Simulation summary

r2SCAN+rVV10 run on anatase-phase TiO2 doped with 1 Ti-site and 1 interstitial Zn per 16-formula-unit cell, lowest arrangement found, stress-free, space group Pmm2 (remark: not checked against measurements) finished: smallest lattice constant = 3.797 angstrom, intermediate unit-cell dimension = 3.828 angstrom, longest unit-cell edge = 9.505 angstrom, Vf.u. = 34.54 Å³, largest displacement magnitude u_max from ideal positions = 0.38 angstrom
r2SCAN+rVV10 run on Ge(111) with a monolayer of Br (one on each outermost Ge atom), etch step Br2(g) → Br (on a further Br) + Br (on the site's neighbour Br and a further Br), with none of the surface's bonds parted (the first reaction of Br2 near the Ge-Ge back bond of (*Ge)3GeBr), 1.25 nm² cell (remark: this method missed its lab check on barriers; a lower path may exist; another bond may react more easily) finished: energy barrier from the adsorbed reactants to the transition state = 2.13 eV, TS energy relative to isolated reactants = 1.91 eV, ΔE‡_rev = 0.34 eV, effective activation energy Ea,eff (greatest rise from any state to any later state) = 2.13 eV
DD-PBE0 on HSE06 geometries run on monoclinic hafnium oxide [P2_1/c], N–Ca complex (NO–CaHf), charge +2, spin 1/2, on the O site with 3 Hf at a mean 2.08 Å, about C1 symmetry, nucleus: Ca with 6 O at 2.11 to 2.32 Å and 1 N at 2.49 Å, part of the defect, 2.49 Å from the atom with the most spin finished: eQV_zz/h for ⁴³Ca = -6.49 MHz, net spin within the atom's Voronoi cell = 0.001 electrons
HSE06-D3(BJ)//r2SCAN+rVV10 with a CCSD(T) cluster correction run on low-cristobalite SiO2(101) carrying 4.9 single (Q³) SiOH groups per 100 Å², reaction O-H* + POCl3 → O-POCl2* + HCl (first ligand exchange), 1.63 nm² cell (remark: not checked against measurements) finished: binding energy of the reactant to the surface (negative if bound) = -0.73 eV, reaction energy from separated reactants to separated products = -1.10 eV, energy of reaction with all products still adsorbed, relative to the isolated reactants = -1.44 eV, desorption energy of the gaseous byproduct = 0.34 eV
RPBE//rev-vdW-DF2 run on surface reaction Rh(acac)3(ads) → Rh(acac)2(ads) + acac(ads) on Rh(111) at an initial B coverage of 23.5 nm⁻², 1.57 nm² cell, acac: acetylacetonate (remark: the layer has a lower arrangement that the search missed; the surface itself rearranges; the search may have missed a lower arrangement of the layer; DFT didn't follow the whole path; it binds differently on the clean surface; the clean surface's value is doubtful) finished: ΔETS relative to the clean surface (gas-phase reference for both) = -0.60 eV
ωB97M-V/SMD//B3LYP-D4 run on aqueous cleavage of the Si-O bond of Si(OH)2F-OH by F⁻ with NH4⁺, 3 further explicit waters, etchant at 1 mol/L, its parts already together, associative path (remark: this method missed its lab check; the change with temperature is unreliable) finished: free energy of activation ΔG_act (80 °C, max. rise from reactants or any prior minimum) = 57.4 kJ mol⁻¹, decadic logarithm of the Eyring–Polanyi rate per bond in s⁻¹ at 80 °C with the pre-formed etchant complex at 1 mol dm⁻³ = 4.4
a mean-field microkinetic model on optB88-vdW//rev-vdW-DF2 (worse than guessing on published processes) run on Co(CH2CHCH2)(CO)3/Si2H6 thermal ALD of CoSi2 (Co(CH2CHCH2)(CO)3 dosed first) on Si-terminated CoSi2(111), doses: 10 Pa for 2 s then 100 Pa for 10 s, with 5 s purges (remark: this model missed its lab check; growth from the precursor alone may be false; the model has no sink for the precursor's carbon, so any that stays limits growth; unlimited, CVD-like growth from an endless supply of gas, with solid C favoured) finished: net growth per cycle (GPC) of Co at 300 °C = 1.6 atoms/nm², net growth per cycle (GPC) of Si at 300 °C = 3.2 atoms/nm²
r²SCAN run on GaSb (F-43m) at a substitutional Si doping level of 5.5×10²⁰ cm⁻³ (Ga-site dopant fraction x = 3.12%), periodic array of neutral dopants, at the undoped r2SCAN+rVV10 lattice, no spin-orbit coupling (remark: not checked against measurements; the sampled k-points may miss some valleys) finished: Fermi level position with respect to the conduction band edge (EF − Ec) = 0.510 eV